First-principles data

| Crystal | Symmetry | Theory | Result |
|---|---|---|---|
| Na2LiPuBr6 | R3 | r2SCAN+U | Li-site Vzz 0.007 ×10²¹ V/m²; EFG asymmetry parameter η at the Li site 0.96; Li NQCC (absolute value) 0.0069 MHz; highest-frequency Li NQR line 0.0039 MHz |
| VNi7 | Fm-3m | DFT (r2SCAN) | V-site Vzz 0.00 ×10²¹ V/m² |
| CaPd5Sb3 | Cmcm | DFT (r2SCAN) | Ca-site Vzz 1.10 ×10²¹ V/m²; EFG asymmetry parameter η at the Ca site 0.29; Ca NQCC (absolute value) 1.09 MHz; highest-frequency Ca NQR line 0.231 MHz |
| Y3ScSb2 | Immm | r2SCAN+rVV10 | Sc-site Vzz 1.30 ×10²¹ V/m²; EFG asymmetry parameter η at the Sc site 0.76; Sc NQCC (absolute value) 6.91 MHz; highest-frequency Sc NQR line 1.39 MHz; Sb-site Vzz -1.81 ×10²¹ V/m²; EFG asymmetry parameter η at the Sb site 0.31 |
| Ta2Pt9Zn | P4/mmm | DFT (r2SCAN) | Zn-site Vzz 1.23 ×10²¹ V/m²; EFG asymmetry parameter η at the Zn site 0.00; Zn NQCC (absolute value) 3.62 MHz; highest-frequency Zn NQR line 1.09 MHz |
| RhPd2Sn2 | Cmc21 | DFT (r2SCAN) | Rh-site Vzz -1.93 ×10²¹ V/m²; EFG asymmetry parameter η at the Rh site 0.61 |
| La2YbNbO6 | P21/c | DFT (r2SCAN) | La-site Vzz -13.0 ×10²¹ V/m²; EFG asymmetry parameter η at the La site 0.29; La NQCC (absolute value) 64.6 MHz; highest-frequency La NQR line 13.7 MHz; Nb-site Vzz -9.84 ×10²¹ V/m²; EFG asymmetry parameter η at the Nb site 0.06 |
| Sc3NiPt2Sn3 | P-62m | DFT (r2SCAN) | Sc-site Vzz -2.08 ×10²¹ V/m²; EFG asymmetry parameter η at the Sc site 0.97; Sc NQCC (absolute value) 11.1 MHz; highest-frequency Sc NQR line 2.13 MHz; Ni-site Vzz 3.03 ×10²¹ V/m²; EFG asymmetry parameter η at the Ni site 0.00 |
| Sr2ScAlTe5 | Cmc21 | r2SCAN+rVV10 | Sc-site Vzz -0.73 ×10²¹ V/m²; EFG asymmetry parameter η at the Sc site 0.77; Sc NQCC (absolute value) 3.89 MHz; highest-frequency Sc NQR line 0.781 MHz; Al-site Vzz -1.24 ×10²¹ V/m²; EFG asymmetry parameter η at the Al site 0.63 |
| La3Cu4In2 | C2/m | DFT (r2SCAN) | In-site Vzz -3.53 ×10²¹ V/m²; EFG asymmetry parameter η at the In site 0.16; In NQCC (absolute value) 65.9 MHz; highest-frequency In NQR line 11.0 MHz |
| Pd8CuIn2 | C2/m | DFT (r2SCAN) | Cu-site Vzz -0.13 ×10²¹ V/m²; EFG asymmetry parameter η at the Cu site 0.70; Cu NQCC (absolute value) 0.716 MHz; highest-frequency Cu NQR line 0.387 MHz; In-site Vzz -4.92 ×10²¹ V/m²; EFG asymmetry parameter η at the In site 0.46 |
| Cs2PtH4F10 | P21/c | DFT (r2SCAN) | Cs-site Vzz 2.93 ×10²¹ V/m²; EFG asymmetry parameter η at the Cs site 0.11; Cs NQCC (absolute value) 0.243 MHz; highest-frequency Cs NQR line 0.052 MHz |